Compound & Space group & System & Functional & Remark & Result \\
\hline
MgLa2ZrO6 & R-3 & - & PBEsol & - & calculated smallest direct gap 4.304 eV \\
cubic NbAu3Te4 & P-43m & - & mBJ & - & calculated smallest direct gap 1.332 eV \\
rhombohedral TlLi2AsI6 & R-3 & +2% uniaxial strain along [0001], other dimensions held & GW (G₀W₀@PBE) & - & calculated smallest direct gap 3.066 eV \\
Ba3SSe2 & Immm & - & TASK & doubtful & mean electron effective mass 0.44 m_e \\
monoclinic Cu3AgIr & Cm & +2.4% biaxial strain in the (001) plane & HSE06 & - & calculated band gap 0.00 eV \\
rhombohedral ordered Hg0.25Zn0.75S0.75Te0.25 & R3m & +1.6% uniaxial strain along [1-100], other dimensions held & r²SCAN & - & lowest optical phonon at the zone centre (negative if imaginary) 12.16 cm⁻¹ \\
Sr2GeAl7 & P-4m2 & - & mBEEF & - & formation energy -0.28 eV/atom \\
rhombohedral SrPH & R3m & - & PBEsol+D3 & - & mean electron effective mass 0.35 m_e \\
MgCd3Hg2Se2Te4 & P1 & - & HSE06 & - & volume 32.8 Å³/atom \\
tetragonal scheelite VBiO4 & I4_1/a & - & HSE06 & - & calculated band gap 3.17 eV \\
monoclinic ordered Zr0.25Ti0.75Si & Cm & +1% uniaxial strain along [100] & SG4 & - & volume 15.3 Å³/atom \\
cubic TaFeF6 & Fm-3m & +2% uniaxial strain along [001] & CHGNet 0.3.0 (machine-learned potential) & - & lowest optical phonon at the zone centre (negative if imaginary) -83.98 cm⁻¹ \\